DFT results

When HfPdGe (Pnma) is calculated with DFT (r2SCAN), the cell volume per atom is 16.7 Å³ per atom. We ran hybrid DFT (HSE06) on SrMgSb (I4/mmm) (at 2 GPa) and found that its cell volume per atom is 28.3 Å³ per atom.